We ran PET-OMAD-S (machine-learned potential) on rhombohedral In2Al3AsSb4 [R3m, no. 160] (remark: without LO-TO splitting) and found that its highest optical phonon frequency at Γ is 322 cm⁻¹.